DFT results

Co(CO3)(O2) (space group P1) by r2SCAN+U+rVV10 shifted to the HSE06 gap -> refractive index in the long-wavelength limit 1.71, high-frequency dielectric constant 2.95, refractive index at a wavelength of 589 nm 1.77, optical birefringence (λ → ∞) 0.302, Δn at 589 nm 0.348, Abbe number (νd) 13
Ag₃Bi₃NpS₈ (space group R-3m, #166) by r2SCAN shifted to the HSE06 gap -> refractive index in the long-wavelength limit 3.25, high-frequency dielectric constant 10.6, refractive index at a wavelength of 589 nm 3.77, optical birefringence (λ → ∞) 0.272, Δn at 589 nm 0.420, direct optical absorption onset E_onset at 1 μm⁻¹ 2.20 eV
Sr4PaN4 (space group C2/m) by r2SCAN+rVV10 shifted to the HSE06 gap -> refractive index in the long-wavelength limit 2.62, high-frequency dielectric constant 6.86, refractive index at a wavelength of 589 nm 3.09, optical birefringence (λ → ∞) 0.262, Δn at 589 nm 0.327, direct optical absorption onset E_onset at 1 μm⁻¹ 1.44 eV
C₂₀H₁₈I₄N₄O₂ (space group P-1, #2) by r2SCAN+rVV10 shifted to the HSE06 gap -> refractive index in the long-wavelength limit 2.70, refractive index at a wavelength of 589 nm 1.34
Mg2MnTcN4 (space group P2) by r2SCAN shifted to the HSE06 gap -> refractive index in the long-wavelength limit 3.60, high-frequency dielectric constant 13.2, refractive index at a wavelength of 589 nm 3.41, optical birefringence (λ → ∞) 1.124, Δn at 589 nm 0.476, direct optical absorption onset E_onset at 1 μm⁻¹ 1.47 eV
CsLiCuBr₄ (space group P-1, #2) by r2SCAN+rVV10 shifted to the HSE06 gap -> refractive index in the long-wavelength limit 1.90, high-frequency dielectric constant 3.59, refractive index at a wavelength of 589 nm 2.37, optical birefringence (λ → ∞) 0.070, Δn at 589 nm 0.378, direct optical absorption onset E_onset at 1 μm⁻¹ 2.10 eV
KCo₂Se₂ (space group I4/mmm, #139) by r2SCAN shifted to the HSE06 gap -> refractive index in the long-wavelength limit 2.90, high-frequency dielectric constant 8.50, refractive index at a wavelength of 589 nm 3.65, optical birefringence (λ → ∞) 0.687, Δn at 589 nm 1.448, direct optical absorption onset E_onset at 1 μm⁻¹ 1.53 eV
CsVSe2S (space group P-1) by r2SCAN+rVV10 shifted to the HSE06 gap -> refractive index in the long-wavelength limit 2.68, high-frequency dielectric constant 7.28, refractive index at a wavelength of 589 nm 3.26, optical birefringence (λ → ∞) 0.752, Δn at 589 nm 0.923, direct optical absorption onset E_onset at 1 μm⁻¹ 1.60 eV
K4Ce3DyS8 (space group R-3m) by r2SCAN+rVV10 shifted to the HSE06 gap -> refractive index in the long-wavelength limit 2.01, high-frequency dielectric constant 4.05, refractive index at a wavelength of 589 nm 2.07, optical birefringence (λ → ∞) 0.104, Δn at 589 nm 0.124, Abbe number (νd) 21
KPbFeOF6 (space group P21/m) by r2SCAN+U shifted to the HSE06 gap -> refractive index in the long-wavelength limit 1.57, high-frequency dielectric constant 2.48, refractive index at a wavelength of 589 nm 1.60, optical birefringence (λ → ∞) 0.049, Δn at 589 nm 0.052, Abbe number (νd) 36
CuRuO(AsO₄) (space group P-1, #2) by r2SCAN shifted to the HSE06 gap -> refractive index in the long-wavelength limit 2.83, high-frequency dielectric constant 8.14, refractive index at a wavelength of 589 nm 3.11, optical birefringence (λ → ∞) 0.913, Δn at 589 nm 1.774, direct optical absorption onset E_onset at 1 μm⁻¹ 1.60 eV
lithium nitridoferrate(II) (space group P-1, #2) by r2SCAN shifted to the HSE06 gap -> refractive index in the long-wavelength limit 2.44, high-frequency dielectric constant 6.04, refractive index at a wavelength of 589 nm 3.00, optical birefringence (λ → ∞) 0.641, Δn at 589 nm 1.134, direct optical absorption onset E_onset at 1 μm⁻¹ 1.72 eV
Cs₈Br₃Cl₄ (space group C2/m, #12) by r2SCAN+rVV10 shifted to the HSE06 gap -> refractive index in the long-wavelength limit 1.85, high-frequency dielectric constant 3.43, refractive index at a wavelength of 589 nm 1.36, optical birefringence (λ → ∞) 0.046, Δn at 589 nm 0.035, direct optical absorption onset E_onset at 1 μm⁻¹ 0.80 eV
Ag₂NiCoF₇ (space group Imma, #74) by r2SCAN+U shifted to the HSE06 gap -> refractive index in the long-wavelength limit 1.86, high-frequency dielectric constant 3.48, refractive index at a wavelength of 589 nm 2.03, optical birefringence (λ → ∞) 0.335, Δn at 589 nm 0.925, direct optical absorption onset E_onset at 1 μm⁻¹ 1.98 eV
β-FeSe (space group P4/nmm) by r2SCAN+rVV10 shifted to the HSE06 gap -> refractive index in the long-wavelength limit 2.85, high-frequency dielectric constant 8.25, refractive index at a wavelength of 589 nm 3.39, optical birefringence (λ → ∞) 0.742, Δn at 589 nm 1.481, direct optical absorption onset E_onset at 1 μm⁻¹ 2.08 eV
Fr₂CoCl₅ (space group I4mm, #107) by r2SCAN+U+rVV10 shifted to the HSE06 gap -> refractive index in the long-wavelength limit 1.85, high-frequency dielectric constant 3.42, refractive index at a wavelength of 589 nm 1.78, optical birefringence (λ → ∞) 0.204, Δn at 589 nm 0.764, direct optical absorption onset E_onset at 1 μm⁻¹ 2.01 eV